Task: estimate the r2SCAN result for S substituting for Ni at the (101) twin boundary in MnP-type NiSi (one solute atom per 1.01 nm²) (remark: not checked against measurements; the solute relaxes over 1 Å off that site).
Answer: segregation energy from a substitutional site in bulk NiSi (negative if bound) (most stable site) -1.84 eV